PtS6SbV (space group P21/m, No. 11)
functional: r2SCAN+rVV10
site magnetic moment (max.): 1.48 μ_B
J_s: 0.00 T
E(lowest non-FM order) − E(FM): -96 meV per magnetic atom

Cl6KTe (space group C2/c, No. 15)
functional: r2SCAN+rVV10
remark: the magnetic order is undecided
site magnetic moment (max.): 0.13 μ_B
J_s: 0.05 T

CdCoCr4S8 (space group F-43m, No. 216)
functional: r2SCAN
site magnetic moment (max.): 2.74 μ_B
J_s: 0.41 T
E(lowest non-FM order) − E(FM): -44.5 meV per magnetic atom

GaHf3Mn2N (space group Imma, No. 74)
functional: r2SCAN
remark: the magnetic order is undecided
site magnetic moment (max.): 3.36 μ_B
J_s: 0.00 T
spin polarization ratio at the Fermi energy (absolute value): 0.00 %
E(lowest non-FM order) − E(FM): -86.6 meV per magnetic atom

MnO4Y (space group I41/amd, No. 141)
functional: r2SCAN
site magnetic moment (max.): 1.43 μ_B
J_s: 0.00 T
E(lowest non-FM order) − E(FM): -9 meV per magnetic atom

Cu3O12Ru4 (space group Im-3, No. 204)
functional: r2SCAN+U
site magnetic moment (max.): 1.22 μ_B
J_s: 0.41 T
spin polarization ratio at the Fermi energy (absolute value): 100 %

O5TiV2 (space group Cmcm, No. 63)
functional: r2SCAN+U
site magnetic moment (max.): 1.50 μ_B
J_s: 0.00 T
E(lowest non-FM order) − E(FM): -15.7 meV per magnetic atom

Al2Ba3Ir2O12 (space group Pn-3m, No. 224)
functional: r2SCAN
site magnetic moment (max.): 1.01 μ_B
J_s: 0.00 T
E(lowest non-FM order) − E(FM): -103 meV per magnetic atom

FeNi2Si3 (space group Pnma, No. 62)
functional: r2SCAN
site magnetic moment (max.): 1.20 μ_B
J_s: 0.00 T
spin polarization ratio at the Fermi energy (absolute value): 0.00 %
E(lowest non-FM order) − E(FM): -33 meV per magnetic atom

Fe2Ni3O9Te (space group P3c1, No. 158)
functional: r2SCAN+U
site magnetic moment (max.): 3.98 μ_B
J_s: 0.15 T
E(lowest non-FM order) − E(FM): -89 meV per magnetic atom

Cr6IrScTe12 (space group P-31m, No. 162)
functional: r2SCAN
site magnetic moment (max.): 3.44 μ_B
J_s: 0.42 T
spin polarization ratio at the Fermi energy (absolute value): 79 %
E(lowest non-FM order) − E(FM): 27 meV per magnetic atom

CoO6SnY2 (space group P21/m, No. 11)
functional: r2SCAN+U+rVV10
site magnetic moment (max.): 2.60 μ_B
J_s: 0.00 T
E(lowest non-FM order) − E(FM): -12 meV per magnetic atom

Li8LuScTi4Te13 (space group P3m1)
functional: PBEsol
remark: the magnetic order is undecided
site magnetic moment (max.): 0.84 μ_B
J_s: 0.04 T
spin polarization ratio at the Fermi energy (absolute value): 15 %
E(lowest non-FM order) − E(FM): 0.0 meV per magnetic atom

S2SeTi2 (space group C2/m, No. 12)
functional: r2SCAN+rVV10
site magnetic moment (max.): 0.47 μ_B
J_s: 0.00 T
spin polarization ratio at the Fermi energy (absolute value): 0.00 %
E(lowest non-FM order) − E(FM): -8 meV per magnetic atom

AlCrFeScTe6 (space group P21/m, No. 11)
functional: r2SCAN+rVV10
site magnetic moment (max.): 3.41 μ_B
J_s: 0.12 T
E(lowest non-FM order) − E(FM): -114 meV per magnetic atom

Ca2Cu3Nd2O8 (space group I4/mmm, No. 139)
functional: r2SCANh
remark: 4f moments left out
site magnetic moment (max.): 0.62 μ_B
J_s: 0.00 T